First-principles data

Q: What does DFT-HSE06 give for interstitial P in Mg3CdTe4 (P-43m) (an ordered alloy) (remark: the guest may have taken a host atom's site)?
A: The r_min(P–Te), charge state q = +3 is 2.55 angstrom.